Simulation summary

formula & space group & system & method & peak p-type ZT at 300 K with the calculated lattice thermal conductivity \\
\hline
SnMgAg$_2$Te$_4$ & #82 & temperature: 300 & derived from AMSET without the carriers' screening of phonons (r²SCAN's bands fitted to HSE06's, with spin-orbit coupling), and from the phonons' Boltzmann equation (r²SCAN) & 0.20 \\
ZnHgSeS & #160 & - & derived from AMSET without the carriers' screening of phonons (r²SCAN's bands fitted to HSE06's, with spin-orbit coupling), and from the phonons' Boltzmann equation (r²SCAN+rVV10) & 0.10 \\